DFT results

| compound | symmetry | system | functional | remark | relaxation volume ΔV_rel of the -2 charge state, Fermi energy at the valence band edge [Å³] | relaxation volume in charge state -2 with the Fermi level at the conduction band minimum [Å³] | sensitivity of the defect formation energy to biaxial tensile strain in the (001) plane, charge state -2, electron chemical potential at the VBM [meV/%] | ∂E_form/∂ε for [100] uniaxial loading with free lateral relaxation, tensile strain positive, charge -2, Fermi energy at the VBM [meV/%] |
|---|---|---|---|---|---|---|---|---|
| 4H-SiC | P63mc | B on C's site next to Sc on Si's site, in its lowest form at each charge | DD-r2SCAN | the pair may not be bound; not checked against measurements | 14.8 | 13.8 | -440 | -175 |